First-principles data

Crystal & System & Method & Remark & Result \\
\hline
all-amorphous HfO2-on-SiO2 stack & Hf atom (bonded to 8 O at 2.03 to 2.80 Å; bonded to the added O; 2.1 Å into the amorphous HfO2 from the interface) at interstitial O (charge -2; 2.8 Å into the amorphous HfO2 from the interface) in a stack & PBEsol ΔSCF on HSE06 geometries & atoms' shifts narrowly missed their lab check; one small model of the interface; includes a wider rearrangement of the stack; atoms move off their sites; the frozen core made Hf's shifts 21% too large in test molecules & Hf 4f chemical shift from the average binding energy in the bulk-like region of the amorphous HfO2 in the absence of the defect -0.49 eV; hafnium 4f chemical shift excluding final-state screening, referred to the average photoemission line inside the amorphous HfO2 film without the defect -0.54 eV; screening contribution to the Hf 4f binding-energy shift with respect to the average inside the a-HfO2 without the defect 0.05 eV \\
baddeleyite-type HfO2 & complex of niobium incorporated on the hafnium sublattice and an oxygen vacancy, charge +1, on the O site with 4 Hf at 2.14 to 2.25 Å, atom: Hf with 6 O at 2.04 to 2.20 Å, 2.2 Å from the defect & HSE06 ΔSCF on r2SCAN geometries & such values missed their lab check, which had only other elements; the frozen core may make Hf's shifts 10 to 20% too large & Hf 4f XPS chemical shift relative to the defect-free host -0.19 eV \\